Calculated properties

Formula & Theory & Remark & Thermodynamic threshold energy at 0 K [eV] \\
\hline
the gas-phase dissociative electron attachment e⁻ + GeF(OH) → GeF⁻ + OH & PBE0-D3(BJ)//ωB97X-D3(BJ) & not checked against measurements & 3.45 \\
gas-phase dissociative electron attachment e⁻ + ZnMe(OMe) → Zn(OMe) + CH3⁻ & PBE0-D3(BJ)//ωB97X-D3(BJ) & not checked against measurements & 3.19 \\